DFT results

- Si(110) with one H bonded to every outermost Si atom, etch step (*Si)(*SiH)2SiCl + Cl(g) → (*SiH)2SiCl2 + *Si• (Cl• breaking the Si-Si back bond), in-plane supercell area: 1.25 nm2: rev-vdW-DF2//r²SCAN+rVV10 (remark: not checked against measurements; without the halogen atom's spin-orbit coupling) reaction energy from the separated reactants to the product -1.70 eV
- CH3* → CH2* + H* on Mo(110): optB88-vdW//rev-vdW-DF2 (remark: not checked against measurements) reaction energy for separately adsorbed reactants and products -0.21 eV
- clean m-ZrO2(-111), etch step (*F)3(*O)2(*OH)ZrF → the surface without it + ZrF4(g) (ZrF4 leaving; once the site has reacted with 4 HF), in-plane supercell area: 1.33 nm2: r²SCAN+rVV10 (remark: not checked against measurements) ΔEr for forming the separated products 4.13 eV
- F loss from Ta(NH2)F* to give Ta(NH2)* and F* on the N-terminated (10-11) facet of epsilon-TaN: RPBE//rev-vdW-DF2 (remark: this method puts whole depositions too far uphill) reaction energy for separately adsorbed reactants and products 0.45 eV
- vitreous InGaZnO4, reaction Zn-O + H2O → Zn-OH + H-O of one molecule with one Zn-O bond, at one 1.97 Å bond between the attacked Zn (bonded to 4 O) and the leaving O (bonded to 2 Zn and 2 In, at 84°, 113° and 166° to the bond), selected for its low transition state: PBE0-D3(BJ) on r²SCAN+rVV10 geometries (remark: the same calculation in r2SCAN+rVV10 missed its lab check on reaction energies; a learned potential made the glass; other bonds change too; the search is unsure in glasses with a metal; the attacked bond doesn't fully break) energy of reaction from the separated gas molecule and glass, negative when energetically favored -0.33 eV
- the reaction CHCO* → CH* + CO* on Ru(10-11): RPBE//rev-vdW-DF2 (remark: not checked against measurements) reaction energy for separately adsorbed reactants and products -1.37 eV
- SiH3OC(CH3)(CHC(CH3)(O))* → acac* + SiH3* on Ir(111), acac: acetylacetonate: r²SCAN+rVV10//rev-vdW-DF2 (remark: not checked against measurements; a lower, chelated state may have been missed) reaction energy for separately adsorbed reactants and products -0.57 eV
- amorphous TiO2 with 4.1×10¹⁴ OH/cm², reaction [C6H6N]* + Ru(tmm)(CO)3 → [C6H6N]Ru(tmm)(CO)2* + CO (Ru(tmm)(CO)3 = tricarbonyl(trimethylenemethane)ruthenium) at a full inhibitor layer of aniline (bound by aniline + OH* → C6H6N* + H2O; 2.7 per nm²), 1.46 nm² periodic slab model: optB88-vdW//r²SCAN+rVV10 (remark: not checked against measurements; one patch of a glass that a learned potential made) ΔEr for forming the adsorbed products from the non-interacting reactants -0.37 eV
- reaction Ti(N(CH3)2)2Cl* + Al(CH3)2Cl2* → Ti(N(CH3)2)2(CH3)Cl* + Al(CH3)Cl2* on Al-terminated γ-TiAl(110): RPBE//rev-vdW-DF2 (remark: this method puts whole depositions too far uphill) reaction energy for separately adsorbed reactants and products 0.28 eV
- amorphous HfO2 with 6.7×10¹⁴ OH/cm², reaction MoO2Cl2 → MoO2Cl* + Cl* at a full inhibitor layer of butanethiol (bound by BuSH + OH* → C4H9S* + H2O; 3.3 per nm²), less one molecule per cell,, 1.19 nm² periodic slab model: ωB97M-V//r²SCAN+rVV10 (remark: not checked against measurements; in the adsorbed product the ligand only bridges to the surface; one patch of a glass that a learned potential made) ΔEr for forming the adsorbed products from the non-interacting reactants -1.35 eV
- Cu(111) (clean surface), reaction [C6H3N3]H* + RuO4 → [C6H3N3]ORuO2(OH)* at a full inhibitor layer of benzotriazole (bound by benzotriazole → C6H4N3* + ½ H2; 4.7 per nm²), 1.48 nm² periodic slab model: rev-vdW-DF2//r²SCAN+rVV10 (remark: not checked against measurements) ΔEr for forming the adsorbed products from the non-interacting reactants -1.48 eV
- W(110) (clean surface), reaction SiH3(NSi2H6) → SiH2(NSi2H6)* + H*, 1.13 nm² periodic slab model: RPBE//r²SCAN+rVV10 (remark: not checked against measurements) ΔEr for forming the adsorbed products from the non-interacting reactants -4.80 eV
- a-Si3N4 with an areal density of 4.3 per nm² for NH2 and 4.3 per nm² for NH, reaction N-H* + MoCl5 → N-MoCl4* + HCl at a full inhibitor layer of acetylacetone (enol) (bound by Hacac + NH2* → C5H7O2* + NH3; 3.4 per nm²), less one molecule per cell,, 1.16 nm² periodic slab model: r²SCAN+rVV10 (remark: not checked against measurements; its edge-sharing tetrahedra may be unusually reactive; one patch of a glass that a learned potential made; the slab has a lower form) overall reaction energy, separated reactants to separated products -0.49 eV
- dissociation of adsorbed SiHF into adsorbed SiF and adsorbed H on the Ru/Si-terminated (110) surface of CsCl-type RuSi: r²SCAN+rVV10//rev-vdW-DF2 (remark: not checked against measurements) reaction energy for separately adsorbed reactants and products -0.03 eV
- F loss from SiHF2* to give SiHF* and F* on Si-terminated C49-TiSi2(021) (a axis shortest, b axis longest): optB88-vdW//rev-vdW-DF2 (remark: not checked against measurements) reaction energy for separately adsorbed reactants and products 0.16 eV
- fluorine loss from adsorbed SiH3F (SiH3F* → SiH3* + F*) on the Mo/Si-terminated (110) slab of tetragonal MoSi2: rev-vdW-DF2 (remark: not checked against measurements) reaction energy for separately adsorbed reactants and products 0.37 eV
- step in which adsorbed Rh(CH3)(PF3)2 and adsorbed H react to give adsorbed Rh(PF3)2 and adsorbed CH4 on Rh(211): RPBE//rev-vdW-DF2 (remark: this method puts whole depositions too far uphill) reaction energy for separately adsorbed reactants and products -0.96 eV
- surface decomposition of CH3CHCH2* to CH3CCH2* + H* on the Si termination of tetragonal-phase WSi2(112): RPBE//rev-vdW-DF2 (remark: not checked against measurements) reaction energy for separately adsorbed reactants and products -0.12 eV
- amorphous SiC:H dielectric whose H atomic fraction is 42% (represented by Si40C44H60), reaction Si-C + HF → Si-F + H-C of one molecule with one Si-C bond, one reaction site selected for a low transition state, bond length 1.9 Å, 4 C on the attacked Si, 4 Si on the leaving C, angles to that bond at C of 86°, 121° and 122°: rev-vdW-DF2 on r²SCAN+rVV10 geometries (remark: the same calculation in r2SCAN+rVV10 missed its lab check on reaction energies; the glass is a bond-switching model) energy of reaction from the separated gas molecule and glass, negative when energetically favored 0.32 eV
- amorphous Al2O3 with 7.2×10¹⁴ OH/cm², reaction [C4H9O3P]H* + Ru(EtCp)2 → [C4H9O3P]Ru(EtCp)* + EtCpH (Ru(EtCp)2 = bis(ethylcyclopentadienyl)ruthenium) at a full inhibitor layer of butylphosphonic acid (bound by BuPO3H2 + OH* → PC4H10O3* + H2O; 5.4 per nm²), 1.11 nm² periodic slab model: ωB97M-V//r²SCAN+rVV10 (remark: not checked against measurements; one patch of a glass that a learned potential made; the reference layer relaxed to a lower form; the separated products may be too high; the slab has a lower form) overall reaction energy, separated reactants to separated products 2.53 eV
- adsorbate-free In2O3(111) (bixbyite), ligand transfer O* + CCl4 → O-CCl3* + Cl*, which hands Cl to a top In atom (originally bonded to 5 O), in-plane supercell area: 1.78 nm2: r²SCAN+rVV10 (remark: not checked against measurements; the ligand ends on another atom) reaction energy from the separated reactants to the product -3.09 eV
- *CH3CHNHCH3 → *CH3CNHCH3 + *H on the Ni/Si-terminated NiSi(111) facet: optB88-vdW//rev-vdW-DF2 (remark: not checked against measurements) reaction energy for separately adsorbed reactants and products -0.10 eV
- (101) face of α-cristobalite (SiO2) bearing 4.9 single silanol groups per square nanometer, reaction O-H* + HfCl4 → O-HfCl3* + HCl, 1.63 nm² periodic slab model: HSE06-D3(BJ)//r²SCAN+rVV10 (remark: not checked against measurements) ΔEr for forming the adsorbed products from the non-interacting reactants -0.93 eV, overall reaction energy, separated reactants to separated products -0.59 eV, annealed-surface reaction energy, separated reactants to separated products -0.70 eV, E_des of the gaseous product 0.34 eV
- vitreous Si2N2O, reaction Si-N + H2 → Si-H + H-N of one molecule with one Si-N bond, lowest value found among bonds of this type: r²SCAN on r²SCAN+rVV10 geometries (remark: the same calculation in r2SCAN+rVV10 missed its lab check on reaction energies; a learned potential made the glass) energy of reaction from the separated gas molecule and glass, negative when energetically favored -0.65 eV